{"compound": "low-density amorphous InGaZnO4 (5.24 g/cm³)", "system": "O atom (neighbours Ga at 1.96 Å (which has 5 O), In at 2.07 Å (5 O), In at 2.08 Å (4 O); 3.39 Å from the defect) at an O vacancy (charge +1; the missing O was bonded to 2 In and 1 Ga; nearest metals In at 1.9 Å, In at 2.0 Å, Ga at 2.1 Å, Ga at 2.9 Å and In at 3.5 Å)", "method": "HSE06 on r²SCAN geometries", "remark": "not checked against measurements; a learned potential made the glass; this form is never the stable one in HSE06", "isotropic ¹⁷O hyperfine coupling [MHz]": -65.4, "principal ¹⁷O hyperfine value (smallest in size) [MHz]": -54.0, "principal ¹⁷O hyperfine value (middle in size) [MHz]": -54.4, "principal ¹⁷O hyperfine value (largest in size) [MHz]": -87.8}